Crystal & Symmetry & System & Functional & Remark & Result \\
\hline
W_Mo-V_S defect pair in a free-standing 2H-MoS2 monolayer & - & - & HSE06 & such sites, shapes and spins missed their lab check & N_↑ − N_↓ (q = +1) 1 μB; nearest-neighbor W–S distance in charge state +1 2.36 angstrom; Bader charge of the W atom in charge state +1 1.34 e; N_↑ − N_↓ (q = 0) 0.0 μB; nearest-neighbor W–S distance in charge state 0 2.37 angstrom; Bader charge of the W atom in charge state 0 1.30 e \\
W self-diffusion along the Σ17 (530)[001] symmetric tilt grain boundary in bcc W & - & - & r2SCAN & this method missed its lab check & vacancy migration barrier along [001] (W vacancy) 1.45 eV; vacancy migration barrier along [3-50] (W vacancy) 1.45 eV; W self-interstitial migration energy along [001] 1.12 eV; W self-interstitial migration energy along [3-50] 1.74 eV \\
TiPdGe & No. 189 & r²SCAN geometry & HSE06 & - & ballistic conductance per unit area across the (0001) plane 0.127 ×10¹⁵ S/m²; ballistic conductance per unit area across the (10-10) plane 0.100 ×10¹⁵ S/m²; ballistic conductance per unit area across the (11-20) plane 0.103 ×10¹⁵ S/m²; ballistic conductance per unit area across the (10-11) plane 0.123 ×10¹⁵ S/m² \\
amorphous oxide with a metal composition of In:Ga:Zn = 1:1:4 & - & Zn atom (bonded to 4 O; 3.97 Å from the defect) at an O vacancy holding two H (charge 0; as two H on metals; the missing O was bonded to 4 Zn; nearest metals Zn at 1.9 Å, Zn at 2.0 Å, Zn at 2.1 Å, Zn at 2.1 Å and Zn at 3.7 Å) & r2SCAN & such values missed their lab check; a learned potential made the glass; includes a lasting rearrangement of the glass & zinc-67 quadrupolar coupling C_Q 25.2 MHz; electric-field-gradient (EFG) asymmetry η 0.65 \\
gas-phase dissociation Co(CO)(NO)(NCMe) → Co(CO)(NCMe) + NO & - & NCMe: acetonitrile & B2GP-PLYP-D3(BJ)//ωB97X-D3(BJ) & not checked against measurements; the double hybrid and the other functionals disagree; spin-contaminated & BDE at 0 K 0.71 eV \\
Ga-As bond breaking by acid hydrolysis (H3O⁺, aqueous) in the Ga(OH)2(H2O)-AsH2 cluster model of GaAs & - & hydrolysis in 1 M etchant with 6 extra explicit solvent waters & ωB97M-V/C-PCM//B3LYP-D4 & this method missed its lab check; includes the metal's uptake of water; the metal may hold too few waters & G_rel of the reactant complex (RC) at 25 °C, with the infinitely separated reactants set to zero -41.3 kJ/mol; Gibbs energy of the first transition state relative to the separated reactants (3 H transfers, 25 °C) 58.9 kJ/mol; free energy ΔG of the uncleaved intermediate (no group other than water added to the metal) measured from the separate reactants at 25 °C 7.6 kJ/mol; relative Gibbs energy of the post-reaction complex (25 °C, separated reactants as zero) -12.4 kJ/mol \\
surface obtained from clean α-MoO3(010) by exchanging 10.8 O/nm² for 2 F apiece & - & periodic surface cell, 1.29 nm² in area & rev-vdW-DF2//r2SCAN+rVV10 & a rebuilt layer, which a real surface needn't reach; the slab may be too thin & vacuum-level shift ΔE_vac from the unmodified surface, with the slab-interior potential as reference -1.39 eV \\
crystalline silicon (Fd-3m) with 9.2×10²⁰ cm⁻³ of antimony impurities occupying 1.85% of the lattice sites & - & periodic dopants in charge state q = 0, undoped lattice parameters from r2SCAN, w/o SOC & LAK on r2SCAN geometries & the same calculation in HSE06 missed its lab check & EF − E_VBM 1.367 eV; m*e,opt 0.380 m₀; ħω_p 1.82 eV \\
H-decorated O vacancy near the interface of amorphous SiO2 on amorphous InGaZnO4 (interface model 2) & - & in the amorphous InGaZnO4, 3.4 Å away from interface 2 & HSE06 & one site in one model; includes a wider rearrangement of the stack; a lower structure may be missing; the passivant doesn't stay bonded at the defect; not checked against measurements & binding energy of H relative to a free H atom (positive if bound), charge state +2 before and after binding 3.00 eV \\
initially bare wurtzite ZnO(10-10), after replacing 1.5 O per nm² by 2 Cl each & - & removal of one surface atom as ZnCl2(g), 1.34 nm² cell & HSE06//r2SCAN+rVV10 & not checked against measurements; an upper bound & E_removal (easiest site found, any ligands from the surface) 3.11 eV \\
lone Ti atom on a substrate-free pristine 1H-TaS2 single layer & - & - & RPBE on rev-vdW-DF2 geometries & the same calculation in r2SCAN+rVV10 missed its lab check & maximum binding energy over all sites, relative to the free atom (positive = bound) 5.79 eV; saddle-point energy for passing through, measured from the free-atom limit -2.15 eV \\
AlH2F⁺ → H⁺ + AlHF in the gas phase & - & - & ωB97M-V//ωB97X-D3(BJ) & not checked against measurements & dissociation energy at 0 K 6.05 eV \\